Calculated properties

rVV10 run on monoclinic C2H12Ga2N2 [P21/c, monoclinic], applied [001]–[010] shear of +2.25% (remark: doubtful) finished: m_h* (harmonic average over directions) = 3.388 mₑ
rVV10 run on GeCl3F3Si [C2/m], at 1 GPa finished: m_h* (harmonic average over directions) = 1.424 mₑ